LuBiAl2O6 (P4/mmm)
functional: SevenNet-l3i5 (machine-learned potential)
E_f: -2.57 eV/atom

Mg2Pb2ZnSe5 (Imm2, No. 44)
functional: r2SCAN
E_f: -0.87 eV/atom